First-principles data

bare C54-TiSi2(001), P atom (bonded to 3 Cl, and to Ti of the surface) of intact adsorbed PCl3, coverage 0.64 per nm² | RPBE ΔSCF on r²SCAN+rVV10 geometries (remark: its lab check passed, but had no case like this; the thin slab distorts; the surface is metastable, as it has a lower form; at best metastable, as a reacted form is lower) | BE(P 2p3/2) relative to the Fermi edge with single-line experimental calibration: 131.82 eV
HfO2/SiO2/Si0.75Ge0.25(001) (channel strained to Si), added P atom (bonded to 4 Si at 2.33 to 2.37 Å; 3.2 Å into the Si0.75Ge0.25 from the Si0.75Ge0.25/SiO2 interface at the channel's upper face) at P on Si's site with added H (charge 0; 1.9 Å into the Si0.75Ge0.25 from the Si0.75Ge0.25/SiO2 interface at the channel's upper face) in a stack | r²SCAN ΔSCF on HSE06 geometries (remark: atoms' shifts narrowly missed their lab check; one small model of the interface; the alloy is an ordered stand-in) | P 2p3/2 BE referenced to the Si0.75Ge0.25 VBM (calibrated to a single experimental peak): 129.69 eV